Task: estimate the DFT-PBEsol result for monoclinic YHOSe in P21/m (-1.5% isotropic strain within the (001) plane).
Answer: calculated smallest direct gap 2.594 eV

Task: estimate the evGW0@PBEsol result for tetragonal rubidium aluminate (RbAlO2) in I-42d.
Answer: calculated smallest direct gap 6.541 eV

Q: What does DFT-HSE06 give for GaAlAs2 in P21/m (on the lattice of GaAlP2)?
A: The calculated smallest direct gap is 0.748 eV.

Task: estimate the DD-r2SCANH result for orthorhombic In2ScN3 in Cmc21.
Answer: calculated smallest direct gap 2.163 eV